Computed values

r2SCAN gives the (110) surface of L12 MnPt3 (Pm-3m) (outermost layer MnPt, subsurface 2 Pt and, on the other side, outermost layer 2 Pt, subsurface MnPt) a mean surface energy γ of 2.12 J/m2 and a mean tensile surface stress τ (in-plane average) of 1.8 N/m.

HSE06 predicts that O vacancy in Ge(TeO3)2 (P21/c) (site 4e at 0.19 0.09 0.24) has a (2+/+) double donor level above the valence band of 2.28 eV, a (2+/+) double donor level below the conduction band of 3.09 eV, a (+/0) donor level above the valence band of 2.45 eV and a donor ionization energy (+/0) of 2.93 eV.

r2SCAN predicts that the (011) surface of Mg5CrRh6 (Immm) (ending in Mg over Rh, Mg and Rh) has a workfunction of 3.61 eV.

r2SCAN gives a dilute Ni solute in rock-salt TaC (Fm-3m) (remark: it replaces C) a dissolution enthalpy under solute-saturated conditions of 2.07 eV and a volume change ΔV of 7.1 Å³ per solute atom.

HSE06 gives the (110) surface of sulvanite Cu3NbS4 (outermost layer half a plane of Cu2S2, subsurface CuNbS2, from the bulk band edges) an E_vac − E_VBM of 5.56 eV.

r²SCAN+rVV10 predicts that GaVSe3 (P2_1/m) has a theoretical bandgap in the monolayer limit of 0.59 eV and a theoretical minimum vertical band gap of the free-standing layer of 0.66 eV.

r²SCAN with HSE06 band edges predicts that a barium self-interstitial in rhombohedral BaTiO3 (R3m) has a number of unpaired electrons in the +2 charge state of 0.00 and a number of unpaired electrons in the +1 charge state of 1.

r²SCAN with HSE06 band edges gives an aluminum dopant on a germanium site in MgGeN2 (Cm) (Wyck. 2a, frac. coords. 0.75 0 0.27) (remark: further charges may be stable) a zero-phonon line energy E_ZPL for capture of an electron by the defect with charge 0 of 2.15 eV, a structural relaxation energy after a defect of charge 0 captures an electron of 0.56 eV, a mean phonon energy Eph for capture of an electron by the 0 charge state of 62 meV, a HR factor S, lower limit (e⁻ capture, charge state 0) of 8.9, a configuration-coordinate crossing-point barrier for electron capture by the 0 charge state of 1.15 eV and an emission peak energy for radiative electron capture in charge state 0 of 1.60 eV.

HSE06 predicts that a praseodymium antisite on the cesium site in Cs3Pr2PmS6 (C2/m) (Wyck. 2a, frac. coords. 0 0 0) (remark: 4f levels left out) has a (2+/+) double donor level above the valence band of 2.63 eV and a (2+/+) double donor level below the conduction band of 0.37 eV.

PBE0 gives Al on Ga's site next to interstitial O in beta-Ga2O3 (C2/m) a (+/0) donor level above the valence band of 1.85 eV and a (0/2−) transition level above the valence band of 3.65 eV.

r²SCAN with HSE06 band edges predicts that CdZnO2 (Pna2_1) has a p-type Fermi-level pinning energy relative to the valence band maximum of 0.21 eV and an n-type pinning energy below the conduction band minimum of -2.05 eV.

PBE0 predicts that Al on Si's site next to Mg on Si's site in alpha-quartz SiO2 (P3221) (remark: the host may rearrange around Al_Si–Mg_Si(+1); the host may rearrange around Al_Si–Mg_Si(0)) has a (+/0) donor level above the valence band of 1.54 eV.

HSE06 gives a hydrogen interstitial defect in Al2Se3 (Cc) a (+/−) transition level above the valence band of 1.56 eV and a (+/−) transition level below the conduction band of 1.41 eV.

r2SCAN predicts that a random alloy of Mn0.75Sc0.25Pd (P4/mmm) has an average magnitude of the local Mn spin moment (atomic spheres) of 4.14 μ_B and an average magnitude of the local Sc spin moment (atomic spheres) of 0.12 μ_B.

HSE06 predicts that migration of the fluorine interstitial in ZrO2 (P2_1/c) (monoclinic, q=-1) (remark: The lowest form's or the saddle's largest moves, in the smaller cell and then in HSE06, add up to over 0.8 Å, so HSE06's value is less sure) has a (1 0 0) in-plane migration barrier of 1.28 eV.

r²SCAN+rVV10 gives the (001) surface of BaPd2Se4 (P2_1/m) (outermost layer BaSe, subsurface Se) an outward relaxation of surface Se atoms relative to the slab center of 0.08 Å and an outward relaxation of surface Ba atoms relative to the slab center of -0.36 Å.

HSE06 predicts that the (001) surface of La15GdO24 (C2) (outermost layer La4O6, subsurface LaO3, from the bulk band edges) has an E_vac − E_VBM of 5.05 eV.

r2SCAN predicts that the (001) surface of Sc5Ge4 (Pnma) (outermost layer half a plane of Sc, subsurface 2 Ge) has a workfunction of 3.99 eV.

r2SCAN gives the neutral oxygen vacancy in orthorhombic CuNb2O6 (8d site (0.08, 0.09, 0.84), O-rich conditions) an E_f of 3.33 eV.

r²SCAN+rVV10 predicts that the (131) surface of La6As5Se (C2/m) (outermost layer La6As5Se, subsurface La6As5Se) has an E_surf of 0.78 J/m2.

r²SCAN with HSE06 band edges predicts that Se on As's site in Cu6Zn3As4S12 (R3) (site 9b at 0.16 0.12 1.0) (remark: further charges may be stable) has a PL FWHM (300 K, electron capture, initial charge 0) of 0.28 eV.

r²SCAN with HSE06 band edges gives the aluminum vacancy in Al5C3N (P6_3mc) (2b site (1/3, 2/3, 0.89)) (remark: further charges may be stable) a number of unpaired electrons in the -2 charge state of 1 and a number of unpaired electrons in the -3 charge state of 0.00.

r2SCAN predicts that the (110) surface of Fe5Ni3 (Cmmm) (outermost layer Ni, subsurface Fe) has a workfunction of 4.20 eV.

r2SCAN predicts that the (101) surface of SrCuF4 (I4/mcm) (outermost layer F, subsurface Cu, from the bulk band edges) has an electron affinity (EA) of 4.89 eV.

PBE0 predicts that Y on Ca's site next to Y on Ca's site in CaF2 (Fm-3m) (remark: the host may rearrange around Y_Ca–Y_Ca(-2); the host may rearrange around Y_Ca(-1)) has a complex binding energy (positive if bound) for Y_Ca′ + Y_Ca′ → (Y_Ca-Y_Ca)′′ of 0.44 eV.

r²SCAN with HSE06 band edges predicts that interstitial Si in HfO2 (Pca21) (in the growth that favours it most) has a formation energy E_f of the defect with charge -3 for a Fermi level at the top of the valence band of 21.74 eV and a formation energy E_f of the defect with charge -4 for a Fermi level at the top of the valence band of 26.44 eV.

r2SCAN predicts that the (211) surface of skutterudite EuFe4P12 (outermost layer P, subsurface EuFe (out of EuFe2) and P) has a workfunction of 4.24 eV.

r²SCAN+rVV10 with HSE06 band edges predicts that an oxygen dopant on an arsenic site in Li2Ba2SbAs (P-6m2) (at the chemical potential limit most favorable to the defect) has a formation energy E_f of the defect with charge +1 for a Fermi level at the top of the valence band of 1.17 eV.

r²SCAN with HSE06 band edges gives the beryllium vacancy in Cd3BeS4 (I-42m) (at the chemical potential limit most favorable to the defect) (remark: further charges may be stable) a formation energy E_f of the defect with charge +4 for a Fermi level at the top of the valence band of 1.28 eV, a formation energy E_f of the defect with charge +3 for a Fermi level at the top of the valence band of 1.17 eV, a formation energy E_f of the defect with charge +2 for a Fermi level at the top of the valence band of 1.07 eV, a formation energy E_f of the defect with charge 0 for a Fermi level at the top of the valence band of 2.29 eV, a formation energy E_f of the defect with charge -1 for a Fermi level at the top of the valence band of 3.34 eV and a formation energy E_f of the defect with charge -2 for a Fermi level at the top of the valence band of 4.67 eV.

r2SCAN predicts that the (001) surface of Sc2CuAu3 (P4mm) (ending in Au over Sc) has a mean surface energy γ of 1.55 J/m2 and a mean tensile surface stress τ (in-plane average) of 1.9 N/m.

r2SCAN predicts that the (110) surface of Y4Mg2C (Cmmm) (outermost layer half a plane of Y, subsurface Mg) has a tensile surface stress τ averaged over in-plane directions of 0.6 N/m.

r2SCAN gives the (100) surface of La3Nb8O24 (C2/m) (ending in half a plane of O over Nb2O2) a workfunction of 3.51 eV.